Computed values

When interstitial O at the Σ3 (111)[1-10] symmetric tilt grain boundary in CsCl-type IrAl (one solute atom per 0.62 nm²) is calculated with r²SCAN (remark: not checked against measurements), the E_seg at the most stable site, relative to a bulk IrAl interstitial site (negative = bound) is -2.54 eV.
We ran r²SCAN on interstitial B at the metastable form of the coincidence interface of IrAl(110) with O-terminated α-quartz SiO2(0001) (interfacial solute density of one atom per 1.27 nm², 10:6 surface cells in coincidence at 0°, SiO2 side strained by 1.4% and -0.6%) (remark: not checked against measurements; an idealized interface, with no sites tried inside the SiO2; the partner has distorted; the clean interface may be only metastable; the host has moments that may be an artifact) and found that its E_seg at the most stable site, relative to a bulk IrAl interstitial site (negative = bound) is -5.73 eV.
We ran RPBE on interstitial nitrogen at the coincidence boundary between IrAl(110) and the Ta-terminated (0001) surface of WC-type TaN (interfacial solute density of one atom per 1.14 nm², 9:16 surface cells in coincidence at 5.9°, TaN side strained by -0.4% and -4.2%) (remark: not checked against measurements; an idealized interface, with no sites tried inside the TaN) and found that its E_seg at the most stable site, relative to a bulk IrAl interstitial site (negative = bound) is -3.45 eV.